First-principles data

Formula  Case  Theory  Remark  Result
non-crystalline In-Ga oxide of metal composition In:Ga = 1:2  Ga atom (neighbours O at 1.80, 1.81, 1.83 and 1.93 Å; nearest metal Ga at 2.82 Å; 2.68 Å from the defect) at an O vacancy (charge +2; the missing O was bonded to 2 Ga; nearest metals Ga at 1.9 Å, Ga at 2.7 Å, Ga at 2.8 Å, In at 2.8 Å and Ga at 3.1 Å)  LAK ΔSCF on r2SCAN geometries  not checked against measurements; a learned potential made the glass; without the cell's charged background, about 0.2 eV higher per unit of positive charge  EB(Ga 2p) − ⟨EB(Ga 2p, defect-free film)⟩ -0.02 eV
a-Ga₂O₃  Ga atom (neighbours O at 1.85, 1.92, 1.92, 1.97 and 2.22 Å; nearest metal Ga at 2.95 Å; 3.56 Å from the defect) at an O vacancy (charge +2; the missing O was bonded to 3 Ga; nearest metals Ga at 1.6 Å, Ga at 2.1 Å, Ga at 2.2 Å, Ga at 3.1 Å and Ga at 3.3 Å)  HSE06 ΔSCF on r2SCAN geometries  not checked against measurements; a learned potential made the glass; includes a lasting rearrangement of the glass; without the cell's charged background, about 0.2 eV higher per unit of positive charge  EB(Ga 2p) − ⟨EB(Ga 2p, defect-free film)⟩ 0.27 eV
non-crystalline Ga-Zn oxide of metal composition Ga:Zn = 1:1  Ga atom (neighbours O at 1.82, 1.85 and 1.94 Å; H at 1.63 Å; nearest metal Ga at 2.92 Å; 1.63 Å from the defect) at an O vacancy holding two H (charge 0; as two H on metals; the missing O was bonded to 2 Ga and 1 Zn; nearest metals Ga at 1.8 Å, Zn at 2.0 Å, Zn at 3.0 Å, Zn at 3.1 Å and Ga at 3.2 Å)  LAK ΔSCF on r2SCAN geometries  not checked against measurements; a learned potential made the glass; includes a lasting rearrangement of the glass  EB(Ga 2p) − ⟨EB(Ga 2p, defect-free film)⟩ 0.11 eV
non-crystalline In-Ga oxide of metal composition In:Ga = 1:5  Ga atom (neighbours O at 1.85, 1.87 and 1.89 Å; H at 1.56 Å; nearest metal Ga at 3.05 Å; 1.56 Å from the defect) at an O vacancy holding one H (charge -1; as H on metal; the missing O was bonded to 1 In and 2 Ga; nearest metals Ga at 1.7 Å, In at 1.8 Å, Ga at 2.2 Å, Ga at 3.2 Å and Ga at 3.3 Å)  LAK ΔSCF on r2SCAN geometries  not checked against measurements; a learned potential made the glass; metals trap two of the electrons, and in HSE06 such forms are almost never as stable as charge +1; without the cell's charged background, about 0.2 eV higher per unit of positive charge  EB(Ga 2p) − ⟨EB(Ga 2p, defect-free film)⟩ -0.02 eV
non-crystalline Ga-Zn oxide of metal composition Ga:Zn = 2:1  Ga atom (neighbours O at 1.80, 1.87, 1.88 and 1.88 Å; nearest metal Ga at 2.87 Å; 2.11 Å from the defect) at an O vacancy (charge +2; the missing O was bonded to 2 Ga and 2 Zn; nearest metals Ga at 2.1 Å, Zn at 2.2 Å, Ga at 2.4 Å, Ga at 3.5 Å and Zn at 3.5 Å)  r2SCAN ΔSCF  not checked against measurements; a learned potential made the glass; includes a lasting rearrangement of the glass; without the cell's charged background, about 0.2 eV higher per unit of positive charge  EB(Ga 2p) − ⟨EB(Ga 2p, defect-free film)⟩ 0.45 eV
amorphous Ga-Zn oxide (Ga:Zn = 1:2)  Ga atom (with a share of the trapped electrons; neighbours O at 1.91 and 1.93 Å; nearest metal Zn at 2.57 Å; 2.3 Å from the defect) at an O vacancy holding one H (charge -1; as H on metal; the missing O was bonded to 1 Ga and 3 Zn; nearest metals Zn at 1.8 Å, Zn at 1.9 Å, Ga at 2.3 Å, Zn at 2.4 Å and Zn at 3.3 Å)  LAK ΔSCF on r2SCAN geometries  not checked against measurements; a learned potential made the glass; metals trap two of the electrons, and in HSE06 such forms are almost never as stable as charge +1; includes a lasting rearrangement of the glass; without the cell's charged background, about 0.2 eV higher per unit of positive charge  EB(Ga 2p) − ⟨EB(Ga 2p, defect-free film)⟩ 0.14 eV
amorphous InGaZnO_x (In/Ga/Zn molar ratio 3/2/1)  Ga atom (with a share of the trapped electrons; neighbours O at 1.89, 1.91 and 1.91 Å; nearest metal In at 2.68 Å; 1.81 Å from the defect) at an O vacancy holding one H (charge -1; as H on metal; the missing O was bonded to 1 In, 2 Ga and 1 Zn; nearest metals Ga at 1.8 Å, In at 1.9 Å, Ga at 2.3 Å, Zn at 2.3 Å and Ga at 3.5 Å)  r2SCAN ΔSCF  not checked against measurements; a learned potential made the glass; metals trap two of the electrons, and in HSE06 such forms are almost never as stable as charge +1; without the cell's charged background, about 0.2 eV higher per unit of positive charge  EB(Ga 2p) − ⟨EB(Ga 2p, defect-free film)⟩ -0.28 eV
a-SiO₂ on a-InGaZnO₄ (model 2)  Ga atom (bonded to 4 O at 1.82 to 1.89 Å; 3.7 Å from the defect's centre; 1.5 Å into the amorphous InGaZnO4 from the interface) at C on O's site with added F (charge +5; 4.4 Å into the amorphous InGaZnO4 from the interface) in a stack  r2SCAN ΔSCF on HSE06 geometries  atoms' shifts narrowly missed their lab check; one small model of the interface; includes a wider rearrangement of the stack; an unsure alignment; atoms move off their sites  gallium 2p binding energy minus its average over the interior of the amorphous InGaZnO₄ lacking the defect 1.49 eV
a-HfO₂-coated a-In₃GaZn₂O₈  Ga atom (bonded to 4 O at 1.85 to 1.89 Å and 1 F at 2.17 Å; bonded to the added F; 3.6 Å into the amorphous In3GaZn2O8 from the interface) at an O vacancy with added F (charge +1; 2.8 Å into the amorphous In3GaZn2O8 from the interface) in a stack  PBEsol ΔSCF on HSE06 geometries  atoms' shifts narrowly missed their lab check; one small model of the interface  XPS binding-energy shift of Ga 2p from the same atom's defect-free value 0.49 eV; initial-state Ga 2p binding energy shift relative to the same atom in the defect-free structure 0.47 eV; screening part of the defect-induced Ga 2p core-level shift (same atom, with vs. without the defect) 0.02 eV